Simulation summary

bare Cu(111) versus methylated amorphous SiO2 (a model of SiOCH), with 2.8 Si-CH3 and 1.4 OH per nm², initial uptake of HfCl4 after the inhibitor bis(dimethylamino)dimethylsilane (100 Pa; a full layer wherever it stays), precursor at 10 Pa by transition-state theory on optB88-vdW//r2SCAN+rVV10 (no better than guessing on published processes) (remark: r2SCAN+rVV10 missed its lab check on sticking probabilities; first steps on ideal surfaces, not a film's selectivity; one patch of a glass that a learned potential made; the limits are for a further step that takes 1 s or no time; the slab may have a lower form; this approach missed its lab check on selectivity) → log10 uptake-rate ratio, Cu(111) over SiOCH, at 150 °C (lower bound) -3.8, log10 uptake-rate ratio, Cu(111) over SiOCH, at 250 °C (lower bound) -5.4, log10 uptake-rate ratio, Cu(111) over SiOCH, at 350 °C (lower bound) -6.5, upper limit of log10(R_Cu(111)/R_SiOCH) for uptake at 150 °C 4.3, upper limit of log10(R_Cu(111)/R_SiOCH) for uptake at 250 °C 4.2, upper limit of log10(R_Cu(111)/R_SiOCH) for uptake at 350 °C 4.1